Simulation summary

NaMg5Ni2O8 in R-3m by r²SCAN+U => heat of formation -2.38 eV atom⁻¹
InGaRu₂O₆ in R32 by r2SCAN => heat of formation -1.36 eV atom⁻¹